Computed values

- Cu3SbSe4 (I-42m): HSE12s mean density of states in a window of roughly ±0.4 eV centred on E_F 0.097 states/eV per atom
- trigonal ordered SnS0.75Se1.25 (#156), I-on-Se substitution (I_Se) (site 2 of 5), 1 in 15: TASK (remark: doubtful) calculated largest energy gap near the Fermi level 1.135 eV
- ZrS2 (R-3m), sheet, 2 layers: r²SCAN+D3(BJ)-ATM harmonic average of the effective mass of holes over crystal directions 0.286 m_e
- orthorhombic RbTe (#55), Sr-on-Rb substitution (Sr_Rb), 1 in 16: SCAN+rVV10 (remark: doubtful: it includes the strain energy of another functional's geometry) energy of substitution -0.28 eV
- CoPt4Ni2Cu (P4mm): DFT-LDA (remark: doubtful: it includes the strain energy of another functional's geometry) formation energy per atom -0.08 eV/atom
- CaYPt2 (Fm-3m), (110) surface, 4.9 Å film: TM (remark: doubtful) mean density of states in a window of roughly ±0.2 eV centred on E_F 0.693 states/eV per atom
- trigonal In3N2Y9 (#164): HISS mean density of states in a window of roughly ±0.4 eV centred on E_F 0.645 states/eV per atom
- Heusler Co2GaMn, As-on-Mn substitution (As_Mn), 12.5% As: SCAN+rVV10 mean density of states in a window of roughly ±0.4 eV centred on E_F 0.652 states/eV per atom, spin polarisation near the Fermi level 18.26 %, total spin moment m_s of the cell 33.69 Bohr magnetons, maximum local spin moment 3.124 Bohr magnetons
- orthorhombic IrOSc3 (#63), neutral vacant O site (Va_O), 30-atom cell, from the pure elements: MACE-MPA-0 (machine-learned potential) ΔE_f 6.55 eV
- Hf3TiPd2 (P4mm): DFT (r2SCAN) mean density of states in a window of roughly ±0.4 eV centred on E_F 0.664 states/eV per atom
- tetragonal BaGe3Rh (#107), (100) face, 9.0 Å film: DFT (PBEsol) surface energy 0.95 J/m^2
- pyrite-type O2Sn (#205), Si-on-O substitution (Si_O), 12.5% Si: hybrid DFT (HSE06) calculated largest energy gap near the Fermi level 1.239 eV, calculated highest occupied to lowest unoccupied eigenvalue gap 0.753 eV; vs lab value: O2Sn (P42/mnm): band gap = 3.6 eV (n-type)
- orthorhombic Ir5PtSc6 (#65), (010) face, 19.9 Å film: mBEEF vacuum work function 4.13 eV
- Pb4GeTe5 (R-3m), (11-20) surface, 4.5 Å film: HLE16 electron affinity 4.09 eV
- orthorhombic CuF6Sr2 (#64), neutral vacant F site (Va_F) (3-fold site), 36-atom cell: DFT (PBEsol) total spin moment m_s of the cell 3 Bohr magnetons, maximum local spin moment 0.668 Bohr magnetons
- GdPd2Si (Pnma), (100) surface, 3.7 Å film: MACE-MPA-0 (machine-learned potential) surface energy 1.45 J/m^2
- rhombohedral AlCrGa2O6 (#146), Sn-on-Cr substitution (Sn_Cr), 1 in 4: DFT (r2SCAN) total spin moment m_s of the cell 9.926 Bohr magnetons, maximum local spin moment 2.795 Bohr magnetons
- monoclinic ordered Ga0.625Al0.375P (#6), Si-on-P substitution (Si_P) (site 1 of 8), 1 in 16: r²SCAN+rVV10 (remark: doubtful: the moment doesn't fit the electron count, so bands are partly filled on this k-mesh) total spin moment m_s of the cell 0.533 Bohr magnetons, maximum local spin moment 0.115 Bohr magnetons
- hexagonal PtTe2Ti6 (#189), (10-10) face, 12.5 Å film: hybrid DFT (HSE06) calculated band gap 0.00 eV
- tetragonal Al2AsBP2 (#119), (100) face, 3.6 Å film: DFT (r2SCAN) electron affinity 3.42 eV
- monoclinic Mo2S3Se5V2 (#6), Bi-on-vanadium substitution (Bi_V) (site 2 of 2), 1 in 4: rVV10 (remark: doubtful) total spin moment m_s of the cell 0.171 Bohr magnetons
- Ba3SrMg4 (P4/mmm): LAK mean density of states in a window of roughly ±0.4 eV centred on E_F 0.924 states/eV per atom
- OSbSe, Te-on-Sb substitution (Te_Sb) in a sheet, 1 in 10: mBEEF vacuum work function 5.07 eV
- MgV4S8 (F-43m), (001) surface, 9.7 Å film: HLE16 magnetization M 0.46 μ_B/atom